First-principles data

Task: estimate the DFT-r2SCAN result for a (112)-oriented surface of Tl3BiF6 (thallium bismuth fluoride) (No. 14).
Answer: γ_surf 0.11 J m⁻²

Task: estimate the AMSET without the carriers' screening of phonons (r2SCAN's bands fitted to HSE06's, with spin-orbit coupling) result for Se8S (No. 5).
Answer: AMSET thermopower at 600 K for 10¹⁹ cm⁻³ hole doping 485 μV K⁻¹ and inverse hole lifetime due to polar phonons in the impurity-free crystal at 600 K 47.7 per ps

Q: What does DFT-PBEsol give for intermetallic LiMg2In3 (No. 123)?
A: The heat of formation is -0.18 eV/atom.

Task: estimate the DFT-r2SCAN result for the (015) intermetallic Ni2RhIr2 surface (No. 71).
Answer: γ_surf 2.23 J m⁻²

Q: What does DFT-PBEsol give for Mo3GeSi5 (Fmm2)?
A: The heat of formation is -0.53 eV/atom.

Q: What does DFT-r2SCAN give for LaSnSbO6 (No. 149)?
A: The modulus of rigidity (G) is 58 GPa and the E-modulus is 153 GPa.

Task: estimate the DFT-r2SCAN result for a (101)-oriented surface of Mg5HgSi (magnesium mercury silicide) (No. 123).
Answer: work function 3.19 eV

Q: What does DFT-r2SCAN give for Ca6Sn2NF (No. 225)?
A: The theoretical density is 3.63 g/cm^3, the decomposition energy ΔEd (compound minus competing phases) is -46 meV atom⁻¹ and the cohesion energy is 3.91 eV/atom.

Q: What does r2SCAN+rVV10 give for orthorhombic MgSnN2?
A: The atomic volume is 13.8 Å^3/atom.

Q: What does a constant relaxation time in r2SCAN with spin-orbit coupling give for cubic perovskite CsCdBr3 (temperature: 600, doping: 21)?
A: The p-type Seebeck coefficient S (CRTA, p = 10²¹ cm⁻³, T = 600 K) is 192 μV K⁻¹.

Task: estimate the DFT-r2SCAN result for the (02-21) intermetallic Pd2In2Ga surface (No. 164).
Answer: work function 4.29 eV

Task: estimate the DFT-r2SCAN result for InZrNCl (P-3m1).
Answer: heat of formation -1.50 eV/atom

Q: What does DFT-r2SCAN give for a (20-1)-oriented surface of Pt6Si5 (platinum silicide) (No. 11)?
A: The γ_surf is 1.67 J m⁻².

Q: What does r2SCAN with the gap of HSE06, with independent particles give for 4H-InSb (P63mc)?
A: The extinction coefficient κ of the film at a wavelength of 365 nm is 2.33 and the 365 nm refractive index (RI) of the film is 3.69.

Q: What does Boltzmann equation in the hybrid HSE06 give for Mg3NiO4 (magnesium nickel oxide) (No. 221) (temperature: 300) (remark: without scattering by spins)?
A: The direction-averaged lattice thermal conductivity κ_lat at 300 K from the HSE06 phonon BTE is 38.77 W m⁻¹ K⁻¹, the lowest principal lattice thermal conductivity κ_lat at T = 300 K with the HSE06 hybrid functional is 38.8 W m⁻¹ K⁻¹ and the anisotropy factor κ_lat(max)/κ_lat(min) at T = 300 K from the BTE with the HSE06 hybrid functional is 1.00.

Task: estimate the r2SCAN+U result for Ti3O5 (Cc).
Answer: K0 192 GPa